* interstitial Li impurity in hydrogenated silicon carbonitride dielectric (amorphous SiCN:H, [H] = 39 at.%), Fermi level at mid-gap: r²SCAN (remark: not checked against measurements; the glass is a bond-switching model) most stable charge state 1 e
* Si (silicon) (space group Fd-3m, no. 227), substitutional Sn on the Si site at the 30° Shockley partial dislocation, Burgers vector 1/6⟨112⟩, line along ⟨110⟩, glide plane (111), core structure: glide set, with its core atoms paired along the line, one defect per 15.4 Å of line: HSE06 on r2SCAN geometries (remark: not checked against measurements) thermodynamically stable defect charge state at the core, midgap Fermi level 0.00 e, most stable charge state in the bulk with the Fermi level at mid-gap 0.00 e
* extra Ca atom in hydrogenated amorphous silicon carbide (SiC:H) with 42% H, Fermi level at mid-gap: PBEsol on r2SCAN geometries (remark: not checked against measurements; the glass is a bond-switching model; no lower charge was tried) most stable charge state 0.00 e
* interstitial Ag in amorphous Na2Si2O5, Fermi level at mid-gap: r²SCAN (remark: not checked against measurements; a learned potential made the glass) most stable charge state 1 e
* interstitial Al in amorphous WO3, Fermi level at mid-gap: r²SCAN (remark: not checked against measurements; a learned potential made the glass) most stable charge state 3 e
* interstitial Sn in amorphous SiO2, Fermi level at mid-gap: HSE06 on r2SCAN geometries (remark: not checked against measurements; a learned potential made the glass) most stable charge state 1 e
* GaAs (space group F-43m), Cu on Ga's site at the Ga core of the 90° Shockley partial, Burgers vector 1/6⟨112⟩, line along ⟨110⟩, glide plane (111), core structure: glide set, with the double-period reconstruction, one defect per 16.0 Å of line: HSE06 on r2SCAN geometries (remark: not checked against measurements) thermodynamically stable defect charge state at the core, midgap Fermi level 0.00 e, most stable charge state in the bulk with the Fermi level at mid-gap -2 e, ε(+2/0) − E_VBM,bulk at the core 0.60 eV, charge transition level ε(0/-1) in the bulk, relative to the VBM 0.12 eV, charge transition level ε(-1/-2) in the bulk, relative to the VBM 0.49 eV
* interstitial Ru in amorphous HfO2, Fermi level at mid-gap: DD-PBE0 on r2SCAN geometries (remark: not checked against measurements; a learned potential made the glass) most stable charge state 2 e
* interstitial Cu in amorphous SrTiO3, Fermi level at mid-gap: PBEsol on r2SCAN geometries (remark: not checked against measurements; a learned potential made the glass) most stable charge state 1 e
* an extra Rh atom in amorphous HfO2, Fermi level at mid-gap: PBEsol on r2SCAN geometries (remark: not checked against measurements; a learned potential made the glass) most stable charge state 1 e
* an extra Cu atom in amorphous La2Hf2O7, Fermi level at mid-gap: HSE06 on r2SCAN geometries (remark: not checked against measurements; a learned potential made the glass) most stable charge state 1 e
* interstitial Cu in amorphous HfAl2O5, Fermi level at mid-gap: r²SCAN (remark: not checked against measurements; a learned potential made the glass) most stable charge state 1 e
* an extra Al atom in amorphous SiOCN with 11% H, Fermi level at mid-gap: r²SCAN (remark: not checked against measurements; the glass is a bond-switching model) most stable charge state 1 e
* interstitial Rh atom in amorphous hydrogenated silicon nitride, a-SiN:H, containing 20 at.% H, Fermi level at mid-gap: HSE06 on r2SCAN geometries (remark: not checked against measurements; the glass is a bond-switching model; no lower charge was tried) most stable charge state -1 e
* excess La atom dissolved in methylated organosilicate (SiCOH), one –CH3 per Si, Fermi level at mid-gap: PBEsol on r2SCAN geometries (remark: not checked against measurements; the glass is a bond-switching model; a higher charge may be more stable) most stable charge state 1 e
* interstitial Mg in amorphous Si3N4, Fermi level at mid-gap: PBEsol on r2SCAN geometries (remark: not checked against measurements; a learned potential made the glass; no lower charge was tried; the guest binds to a flaw of the glass in some cells) most stable charge state 0.00 e
* interstitial Tl atom in organosilicate glass (SiCOH) with 25% CH2 bridges, Fermi level at mid-gap: HSE06 on r2SCAN geometries (remark: not checked against measurements; the glass is a bond-switching model) most stable charge state 1 e
* an extra K atom in amorphous Zn2SiO4, Fermi level at mid-gap: HSE06 on r2SCAN geometries (remark: not checked against measurements; a learned potential made the glass) most stable charge state 1 e
* In_i in a-C:H with 36 at.% H, Fermi level at mid-gap: DD-PBE0 on r2SCAN geometries (remark: not checked against measurements; the glass is a bond-switching model; the cell was lower at charge 0, which isn't counted) most stable charge state 1 e
* single Ga impurity atom in H-free SiOC glass with 9% C, Fermi level at mid-gap: r²SCAN (remark: not checked against measurements; the glass is a bond-switching model) most stable charge state 1 e
* interstitial Li atom in amorphous hydrogenated silicon nitride, a-SiN:H, containing 20 at.% H, Fermi level at mid-gap: HSE06 on r2SCAN geometries (remark: not checked against measurements; the glass is a bond-switching model) most stable charge state 1 e
* interstitial K in OH-containing a-SiO2 at one OH group per six Si, Fermi level at mid-gap: r2SCAN+rVV10 on r2SCAN geometries (remark: not checked against measurements; the glass is a bond-switching model) most stable charge state 1 e
* an extra Zn atom in organosilicate glass (SiCOH) with one methyl group to each Si, Fermi level at mid-gap: r²SCAN (remark: not checked against measurements; the glass is a bond-switching model; no lower charge was tried) most stable charge state 0.00 e
* interstitial Na in amorphous Zn2SiO4, Fermi level at mid-gap: r2SCAN+rVV10 on r2SCAN geometries (remark: not checked against measurements; a learned potential made the glass) most stable charge state 1 e
* interstitial Ru in amorphous La2O3, Fermi level at mid-gap: DD-PBE0 on r2SCAN geometries (remark: not checked against measurements; a learned potential made the glass) most stable charge state 3 e
* interstitial Ru impurity in hydrogenated silicon carbonitride dielectric (amorphous SiCN:H, [H] = 21 at.%), Fermi level at mid-gap: PBEsol on r2SCAN geometries (remark: not checked against measurements; the glass is a bond-switching model; the guest binds to a flaw of the glass in some cells; this method may prefer other sites) most stable charge state 0.00 e
* an extra Al atom in phosphosilicate glass with one P to eight Si, Fermi level at mid-gap: DD-PBE0 on r2SCAN geometries (remark: not checked against measurements; the glass is a bond-switching model) most stable charge state 1 e
* interstitial Li in amorphous ZrO2, Fermi level at mid-gap: HSE06 on r2SCAN geometries (remark: not checked against measurements; a learned potential made the glass) most stable charge state 1 e
* interstitial Cu in OH-containing a-SiO2 at one OH group per six Si, Fermi level at mid-gap: HSE06 on r2SCAN geometries (remark: not checked against measurements; the glass is a bond-switching model) most stable charge state 1 e
* interstitial Al in amorphous ZrO2, Fermi level at mid-gap: PBEsol on r2SCAN geometries (remark: not checked against measurements; a learned potential made the glass) most stable charge state 3 e
* an extra Cu atom in porous organosilicate glass (SiCOH) with two methyl groups to three Si, Fermi level at mid-gap: HSE06 on r2SCAN geometries (remark: not checked against measurements; the glass is a bond-switching model) most stable charge state 1 e
* extra In atom in hydrogenated amorphous silicon carbide (SiC:H) with 42% H, Fermi level at mid-gap: DD-PBE0 on r2SCAN geometries (remark: not checked against measurements; the glass is a bond-switching model; no lower charge was tried) most stable charge state 1 e